In the lab, HfO2 (monoclinic, P21/c) shows a band gap of 6.0 eV (approximate). According to revPBE, tetragonal HfO2 has a computed Eg of 4.73 eV.
At the SCAN level, chromium ruthenium oxide (CrRuO3) in R3c (remark: not the ground state; doubtful) shows a hole effective mass (harmonic mean over directions) of 2.461 m₀.